| Formula | Space group | Theory | Remark | Energy of formation [eV per atom] |
|---|---|---|---|---|
| Sc₃AlB₈ | P6/mmm | PET-OMAD-S (machine-learned potential) | - | -0.71 |
| HfZr₃CN₃ | Pmm2 | DFT-HSE06 | - | -1.68 |
| Ga₂B₂N₂SbAs | Cm | optB88-vdW | doubtful: it includes the strain energy of another functional's geometry | -0.06 |
| CaCAs2 | R-3m | DFT-r2SCAN | - | 0.10 |
| ZnY₂Sc | P4/mmm | DFT-HSE06 | - | -0.14 |
| Mg₃Ca | Fm3̄m | DFT-r2SCAN | - | -0.05 |
| SnHg₃Se₂Te₂ | Fmm2 | rSCAN | doubtful: it includes the strain energy of another functional's geometry | -0.19 |
| Zr₂SSeTe₂ | P3m1 | r²SCAN+D3(BJ) | - | -1.21 |